formula	symmetry	functional	shortest Se–O bond length [angstrom]	shortest Pu–O bond length [angstrom]
Pu(SeO3)2	P21/c	r²SCAN	1.68	2.23